Compound	System	Method	Remark	Result
α-cristobalite SiO2(101) with single silanols (one OH per surface Si) at 4.9 per nm²	reaction O-AlMe(OiPr)* + OH → O-Al(OH)(OiPr)* + Me (ligand's substitution by a radical; following O-H* + AlMe2(OiPr) → O-AlMe(OiPr)* + CH4; the grafted Al is bonded to one O and one OH of the surface), 1.63 nm² simulation cell	r2SCAN+rVV10	not checked against measurements; an electron probably moves on adsorption; the surface has already gained unpaired spins	adsorption energy prior to reaction, negative for binding -1.85 eV
Si(100)-(2×1), with one H on each dimer atom	reaction Si-H* + Zr(MeCp)2Me(OMe) → Si-Zr(MeCp)2(OMe)* + CH4 (ligand exchange on a hydrogen-ended surface), 1.18 nm² cell	RPBE//r2SCAN+rVV10	not checked against measurements	adsorption energy prior to reaction (negative values indicate binding) 0.45 eV; reaction energy with reactants and products at infinite separation 0.32 eV; reaction energy at the best site found, after byproduct desorption and relative to the separated reactants -0.17 eV; reaction energy ΔE from non-interacting reactants to adsorbed products, desorption not included 0.47 eV; E_des of the gas-phase product -0.15 eV
clean Ge(111)-2×2 with adatoms	reaction H2O(g) → OH* + H* (dissociative adsorption; OH goes to the Ge adatom and H to the Ge rest atom) at an adatom and the nearest rest atom (bare Ge and bare Ge), 1.66 nm² cell	r2SCAN+rVV10	not checked against measurements	adsorption energy prior to reaction, negative for binding -0.28 eV; product energy referenced to the separated reactants -0.81 eV